DFT results

r2SCAN predicts that Sc3Ir4Zn (R-3m) has a formation energy from the elements of -0.92 eV/atom.
evGW0@r²SCAN gives trigonal Cs2La2TeSe3 (No. 156) (+3% biaxial strain in the (11-20) plane) a calculated band gap of 2.80 eV.
HSE06 predicts that orthorhombic Sr4Ru2CoNiSi4 (No. 39) has an electronic density of states near the Fermi level (within about 0.4 eV) of 0.481 states/eV per atom.
r2SCAN gives tetragonal KFeP (No. 129) (at 1.5 GPa) an electronic density of states near the Fermi level (within about 0.2 eV) of 0.506 states/eV per atom.
MACE-MPA-0 (machine-learned potential) predicts that Ni2SiGe (Fm-3m) (at 4 GPa) (remark: without LO-TO splitting) has a highest phonon wavenumber at q = 0 (without LO–TO splitting) of 233 cm-1.
MACE-MPA-0 (machine-learned potential) predicts that Ba2Tl2O5 (Ima2) has a polycrystalline shear modulus in the Voigt-Reuss-Hill approximation of 27.61 GPa, a Young's modulus E in the Hill approximation of 73.49 GPa, a ν_VRH of 0.331, a longitudinal wave velocity of the polycrystalline aggregate of 3.835 km s⁻¹, a transverse sound velocity vt of the polycrystalline aggregate of 1.927 km s⁻¹ and a Debye temperature ΘD from the average sound velocity of 241.4 K.
PBEsol predicts that CsCdAlP2 (C2/m) has a mean atomic volume of 27.6 Å³ per atom.
SCAN+rVV10 gives tetragonal SnTe3 (No. 123) a formation energy from the elements of -0.08 eV/atom.
PBEsol predicts that tetragonal TaRu2Al5 (No. 139) has an electronic density of states near the Fermi level (within about 0.2 eV) of 0.627 states/eV per atom, a polycrystalline shear modulus in the Voigt-Reuss-Hill approximation of 86.82 GPa, a Young's modulus E in the Hill approximation of 217.8 GPa, a c11 of 271.6 GPa, a c12 of 64.07 GPa and a c13 of 113.0 GPa.
r2SCAN gives monoclinic IrRhSi2 (No. 11) (-1% biaxial strain in the (010) plane) a largest Ir–ligand distance in the first coordination shell of 3.207 Å and a perpendicular strain ε⊥ along the (010) normal of 1.575 %.
PBEsol gives trigonal LaIrCoO6 (No. 149) (at 2 GPa) a change in cell volume of -1.304 %.
r2SCAN predicts that tetragonal AlV4Mo5 (No. 123) has an electronic density of states near the Fermi level (within about 0.2 eV) of 1.003 states/eV per atom.
HSE06 predicts that Hf4N3 (C2/m) (remark: without LO-TO splitting) has a highest phonon wavenumber at q = 0 (without LO–TO splitting) of 573 cm-1.
MACE-MPA-0 (machine-learned potential) predicts that hexagonal Ta2Mn3Au (No. 194) has a bulk modulus B of 217 GPa.
GW (G0W0 from PBEsol) gives rhombohedral PbMg4SSe4 (No. 160) (on the lattice of PbCd4SSe4) a calculated minimum direct band gap of 2.256 eV.
PET-OMat-S (machine-learned potential) gives tetragonal TaMoCo5Ni (No. 123) a polycrystalline shear modulus in the Voigt-Reuss-Hill approximation of 120.4 GPa, a Young's modulus E in the Hill approximation of 307.0 GPa, a c11 of 337.3 GPa, a c12 of 167.3 GPa, a c13 of 173.1 GPa and a c33 of 341.7 GPa.
r2SCAN gives orthorhombic Cd4OS3 (No. 31) (+1.5% uniaxial strain along [100]) a calculated band gap of 1.15 eV.
PET-MAD-S 1.6 (machine-learned potential) predicts that orthorhombic InNbCl5 (No. 74) (remark: without LO-TO splitting) has a highest phonon wavenumber at q = 0 (without LO–TO splitting) of 366 cm-1.
PBEsol gives monoclinic TiPdAu6 (No. 12) (-1% uniaxial strain along [100]) a calculated band gap of 0.00 eV.
PBEsol predicts that monoclinic Pt3ZnPbSb (No. 8) has a mean atomic volume of 19.3 Å³ per atom.
PBEsol+SOC gives cubic Ni5O8 (No. 216) a magnetic moment per atom of 0.00 μ_B/atom.
rVV10 predicts that triclinic C11H17NSe3 (No. 1) has a conduction-band effective mass of 3.33 m₀.
PBEsol+DMFT predicts that hexagonal MnFe6Ge (No. 187) has a calculated band gap of 0.00 eV.
LDA gives monoclinic BaWP3 (No. 12) an electronic density of states near the Fermi level (within about 0.2 eV) of 0.378 states/eV per atom.
PBEsol gives rhombohedral KBrF2 (No. 166) a mean atomic volume of 23.8 Å³ per atom.
MACE-MPA-0 (machine-learned potential) predicts that tetragonal Pt5Co2Sn (No. 139) (on the lattice of Ni5Co2Sn) has a polycrystalline shear modulus in the Voigt-Reuss-Hill approximation of 200.6 GPa, a Young's modulus E in the Hill approximation of 542.8 GPa, a c11 of 825.3 GPa, a c12 of 533.5 GPa, a c13 of 514.3 GPa and a c33 of 761.9 GPa.
PET-OMat-S (machine-learned potential) gives V2RuNi3 (P4/mmm) a c44 of 128.6 GPa, a ν_VRH of 0.314, a longitudinal wave velocity of the polycrystalline aggregate of 6.087 km s⁻¹, a transverse sound velocity vt of the polycrystalline aggregate of 3.168 km s⁻¹ and a Debye temperature ΘD from the average sound velocity of 460.3 K.
PET-OMAD-S (machine-learned potential) gives Y2GaInN4 (Cmmm) a formation energy from the elements of -0.82 eV/atom.
v2-sregTM gives cubic Co7Al (No. 225) an electronic density of states near the Fermi level (within about 0.2 eV) of 0.661 states/eV per atom, a spin polarisation near the Fermi level of -40.16 % and a largest on-site spin moment of 1.623 Bohr magnetons.
PET-OMat-S (machine-learned potential) gives tetragonal Na3MnCl5 (No. 140) a mean atomic volume of 25.0 Å³ per atom.
PBEsol predicts that orthorhombic Ca4NiAu3 (No. 25) has a mean atomic volume of 23.8 Å³ per atom.
HSE06 predicts that monoclinic La2Nb2O7 (No. 12) (on the lattice of La2Ti2O7) (remark: doubtful: a missing or small moment may come from starting with too little spin, or none) has a calculated minimum direct band gap of 0.706 eV.